Computed values

r²SCAN on r²SCAN+rVV10 geometries predicts that a vacuum-separated Hf0.5Zr0.5O2 (001) slab containing 6 cation planes and constructed from the nonpolar orthorhombic structure (space group Pbcn) (indices in the a, b, c = 5.0, 5.7, 5.2 Å setting, Hf/Zr alternating plane by plane, after adsorption of 1 H2O per side per 28 Å² cell) (remark: not checked against measurements) has a formation energy relative to monoclinic P21/c bulk and gas-phase H2O at 0 K of 311.8 meV per cation and an E(parent bulk) − E(monoclinic P21/c bulk) of 107.5 meV per cation.

PBEsol on r²SCAN+rVV10 geometries gives a vacuum-separated ZrO2 (011) slab containing 8 cation planes and constructed from the nonpolar orthorhombic structure (space group Pbcn) (2 adsorbed H2O per face per 38 Å² surface unit cell, indices based on a 5.0 × 5.6 × 5.2 Å unit cell) (remark: not checked against measurements; the Pbcn crystal isn't quite a minimum; it may have no barrier to the lower form; only metastable) a formation energy relative to monoclinic P21/c bulk and gas-phase H2O at 0 K of 241.7 meV per cation.

PBEsol on r²SCAN+rVV10 geometries gives a slab model of the monoclinic HfO2 (-111) surface (P21/c, free-standing, 5 cation layers) (4 H2O(ads) per side per cell, cell area 44 Å²) (remark: not checked against measurements) a formation energy relative to monoclinic P21/c bulk and gas-phase H2O at 0 K of -141.1 meV per cation.